{"compound": "amorphous InGaZnO4 (cooled at 270 K/ps)", "system": "O atom (bonded to 1 In and 2 Zn; 3.85 Å from the defect) at interstitial H (charge -1; as H on metal; nearest metals Zn at 1.6 Å, Ga at 2.4 Å, Ga at 2.6 Å, Zn at 3.3 Å and Zn at 3.4 Å)", "method": "DFT-r2SCAN", "remark": "not checked against measurements; a learned potential made the glass; usually not the lowest form at this charge; includes a lasting rearrangement of the glass; without the cell's charged background, about 0.2 eV higher per unit of positive charge; with the core hole its sign may differ", "initial-state ΔBE(O 1s) vs. the O mean in the defect-free film [eV]": -0.84, "initial-state O 1s core-level binding energy shift relative to the same atom in the defect-free structure [eV]": 0.07}